DFT results

compound; symmetry; case; method; remark; result
zinc-blende InP; F-43m; Cr on In's site, net spin 3 μB at charge 0 and 4 μB at charge -1; hybrid DFT (HSE06); such energies were too low in their lab check; "vertical emission energy for radiative electron capture at charge state 0 0.37 eV; vertical defect-to-conduction-band transition energy, initial charge -1 0.76 eV; classical (Franck-Condon) emission energy for radiative hole capture at charge -1 0.59 eV; optical ionization energy (vertical) for hole detrapping from charge 0 0.98 eV"
hexagonal La₂O₃; P3̄m1; Ti substitutional on La (TiLa), net spin 1 μB at charge 0 and 0 μB at charge -1, in a metastable form at charge -1; DFT (r2SCAN); "the host also self-traps holes; such energies were too low in their lab check"; classical (Franck-Condon) emission energy for radiative hole capture at charge -1 3.29 eV
cubic diamond (C); -; vacancy–H complex (V_C–Hᵢ), net spin 2 μB at charge -1 and 1 μB at charge -2; HISS; such values missed their lab check; "vertical emission energy for radiative electron capture at charge state -1 0.96 eV; vertical defect-to-conduction-band transition energy, initial charge -2 1.24 eV; classical (Franck-Condon) emission energy for radiative hole capture at charge -2 4.78 eV; optical ionization energy (vertical) for hole detrapping from charge -1 5.06 eV"
monoclinic ZrO₂; -; C substitutional on O (CO), on the O site with 3 Zr neighbours at a mean 2.09 Å, net spin 1 μB at charge +1 and 0 μB at charge 0, in a metastable form at charge 0; hybrid DFT (HSE06); "one charge is never the lowest (negative U); the host also self-traps holes; such energies were too low in their lab check"; "classical (Franck-Condon) emission energy for radiative hole capture at charge 0 2.42 eV; optical ionization energy (vertical) for hole detrapping from charge +1 4.50 eV"
α-Al2O3; R-3c; interstitial W, net spin 0 μB at charge +4 and 1 μB at charge +3; hybrid DFT (HSE06); "the same atoms are lower as another defect; one charge is never the lowest (negative U); the spin is unsure; it has rearranged away from the named sites; such energies were too low in their lab check"; "vertical emission energy for radiative electron capture at charge state +4 3.82 eV; vertical defect-to-conduction-band transition energy, initial charge +3 6.15 eV; classical (Franck-Condon) emission energy for radiative hole capture at charge +3 1.96 eV; optical ionization energy (vertical) for hole detrapping from charge +4 4.30 eV"
zinc-blende ZnS; F4̄3m; vacancy on the Zn sublattice (VZn), net spin 1 μB at charge +1 and 0 μB at charge 0; HISS; such values missed their lab check; "vertical emission energy for radiative electron capture at charge state +1 2.89 eV; optical ionization energy (vertical) for hole detrapping from charge +1 1.03 eV"
4H-SiC; P63mc; As on Si's site next to a vacancy of Si, on the quasi-cubic site of Si and the quasi-cubic site of Si, net spin 2 μB at charge -1 and 1 μB at charge -2; DD-r2SCAN; "the spin is unsure; such values missed their lab check"; "vertical emission energy for radiative electron capture at charge state -1 0.64 eV; vertical defect-to-conduction-band transition energy, initial charge -2 1.38 eV; classical (Franck-Condon) emission energy for radiative hole capture at charge -2 2.12 eV; optical ionization energy (vertical) for hole detrapping from charge -1 2.87 eV"
monoclinic HfO2; P21/c; vacancy of Hf next to interstitial H, net spin 1 μB at charge -2 and 0 μB at charge -3; HISS; "one charge is never the lowest (negative U); such values missed their lab check"; "vertical emission energy for radiative electron capture at charge state -2 2.63 eV; vertical defect-to-conduction-band transition energy, initial charge -3 5.96 eV"
wurtzite AlN; -; P substitutional on N (PN), net spin 0 μB at charge +2 and 1 μB at charge +1, in a metastable form at charge +2; DFT (r2SCAN); "one charge would lose its carrier to a band; such energies were too low in their lab check"; "vertical emission energy for radiative electron capture at charge state +2 1.94 eV; optical ionization energy (vertical) for hole detrapping from charge +2 2.96 eV"
zinc-blende Si₀.₅Ge₀.₅; -; B–vacancy complex (BSi–VSi), an ordered alloy, net spin 1 μB at charge 0 and 2 μB at charge -1; HISS; "the spin is unsure; such values missed their lab check"; "vertical emission energy for radiative electron capture at charge state 0 0.68 eV; vertical defect-to-conduction-band transition energy, initial charge -1 0.93 eV; classical (Franck-Condon) emission energy for radiative hole capture at charge -1 0.42 eV; optical ionization energy (vertical) for hole detrapping from charge 0 0.67 eV"
bixbyite In₂O₃; -; Re substitutional on In (ReIn), on the In site with 6 O neighbours at a mean 2.19 Å, net spin 0 μB at charge +4 and 1 μB at charge +3; DFT (r2SCAN); such energies were too low in their lab check; vertical emission energy for radiative electron capture at charge state +4 0.81 eV
β-Ga₂O₃; -; Mg–vacancy complex (MgGa–VGa), on the Ga site with 4 O neighbours at a mean 1.84 Å and the Ga site with 6 O neighbours at a mean 2.00 Å, net spin 2 μB at charge -2 and 1 μB at charge -3, in a metastable form at charge -3; HISS; "the pair isn't bound at some charges; its two charges lie on unlike sites; such values missed their lab check"; "vertical emission energy for radiative electron capture at charge state -2 0.65 eV; vertical defect-to-conduction-band transition energy, initial charge -3 3.48 eV"
B4 ZnO; -; Cu–vacancy complex (CuZn–VO), net spin 1 μB at charge +2 and 0 μB at charge +1; DFT (r2SCAN); such energies were too low in their lab check; "vertical emission energy for radiative electron capture at charge state +2 0.06 eV; optical ionization energy (vertical) for hole detrapping from charge +2 1.20 eV"
rhombohedral LaAlO₃; -; vacancy on the Al sublattice (VAl), net spin 1 μB at charge 0 and 0 μB at charge -1; DFT (r2SCAN); "the same atoms are lower as another defect; one charge is never the lowest (negative U); the spin is unsure; such energies were too low in their lab check"; "vertical emission energy for radiative electron capture at charge state 0 2.61 eV; optical ionization energy (vertical) for hole detrapping from charge 0 1.78 eV"
Ge-I; -; vacancy–O complex (V_Ge–Oᵢ), net spin 1 μB at charge -1 and 0 μB at charge -2; HISS; such values missed their lab check; "vertical emission energy for radiative electron capture at charge state -1 0.14 eV; vertical defect-to-conduction-band transition energy, initial charge -2 0.43 eV; classical (Franck-Condon) emission energy for radiative hole capture at charge -2 0.63 eV; optical ionization energy (vertical) for hole detrapping from charge -1 0.92 eV"
cubic Y₂O₃; -; Fe substitutional on Y (FeY), on the Y site with 6 O neighbours at a mean 2.28 Å, net spin 5 μB at charge 0 and 4 μB at charge -1; DFT (r2SCAN); "the host also self-traps holes; such energies were too low in their lab check"; "classical (Franck-Condon) emission energy for radiative hole capture at charge -1 1.86 eV; optical ionization energy (vertical) for hole detrapping from charge 0 4.00 eV"
quartz (SiO₂); P3₂21; Zr–Zr complex (ZrSi–ZrSi), net spin 1 μB at charge +1 and 0 μB at charge 0; hybrid DFT (HSE06); "it has rearranged away from the named sites; the pair isn't bound at some charges; such energies were too low in their lab check"; "vertical emission energy for radiative electron capture at charge state +1 4.95 eV; optical ionization energy (vertical) for hole detrapping from charge +1 2.87 eV"
anatase (TiO₂); -; vanadium substitutional on Ti, net spin 1 μB at charge 0 and 2 μB at charge -1; DD-r2SCAN; "the host also self-traps holes; such values missed their lab check"; classical (Franck-Condon) emission energy for radiative hole capture at charge -1 2.07 eV
β-Si₃N₄; -; Hf–O complex (Hf_Si–Oᵢ), net spin 0 μB at charge 0 and 1 μB at charge -1; hybrid DFT (HSE06); "a lower electronic state was found; one charge is never the lowest (negative U); such energies were too low in their lab check"; "vertical emission energy for radiative electron capture at charge state 0 0.21 eV; optical ionization energy (vertical) for hole detrapping from charge 0 5.56 eV"
Si-I; -; Sb–Si complex (Sb_Si–Siᵢ), net spin 0 μB at charge +1 and 1 μB at charge 0, in a metastable form at charge +1; DD-r2SCAN; "it has rearranged away from the named sites; such values missed their lab check"; "vertical emission energy for radiative electron capture at charge state +1 0.98 eV; vertical defect-to-conduction-band transition energy, initial charge 0 1.06 eV; classical (Franck-Condon) emission energy for radiative hole capture at charge 0 0.09 eV; optical ionization energy (vertical) for hole detrapping from charge +1 0.17 eV"
zinc-blende GaP; F4̄3m; Os substitutional on Ga (OsGa), net spin 1 μB at charge 0 and 2 μB at charge -1; DFT (r2SCAN); "the spin is unsure; such energies were too low in their lab check"; "vertical emission energy for radiative electron capture at charge state 0 0.40 eV; vertical defect-to-conduction-band transition energy, initial charge -1 0.72 eV; classical (Franck-Condon) emission energy for radiative hole capture at charge -1 1.13 eV; optical ionization energy (vertical) for hole detrapping from charge 0 1.45 eV"
ordered Hf₀.₅Zr₀.₅O₂; Pc; N substitutional on O (NO), on the O site with 2 Hf + 1 Zr neighbours at a mean 2.11 Å, net spin 1 μB at charge +2 and 0 μB at charge +1, in a metastable form at charge +2; DD-r2SCAN; such values missed their lab check; "vertical emission energy for radiative electron capture at charge state +2 2.89 eV; vertical defect-to-conduction-band transition energy, initial charge +1 5.73 eV"
InGaZnO4; P2/m; Mg on Zn's site next to N on O's site, with its cations ordered, on the O site with 2 Ga + 2 Zn neighbours at a mean 2.03 Å, net spin 1 μB at charge +2 and 0 μB at charge +1, in a metastable form at charge +2; HISS; "one charge is never the lowest (negative U); the pair isn't bound at some charges; such values missed their lab check"; "vertical emission energy for radiative electron capture at charge state +2 0.70 eV; vertical defect-to-conduction-band transition energy, initial charge +1 3.95 eV; classical (Franck-Condon) emission energy for radiative hole capture at charge +1 0.09 eV; optical ionization energy (vertical) for hole detrapping from charge +2 3.34 eV"
wurtzite GaN; -; B–Fe complex (BGa–FeGa), net spin 4 μB at charge +1 and 5 μB at charge 0; hybrid DFT (HSE06); "may be a broken-symmetry spin state; such energies were too low in their lab check"; "vertical emission energy for radiative electron capture at charge state +1 1.83 eV; optical ionization energy (vertical) for hole detrapping from charge +1 1.38 eV"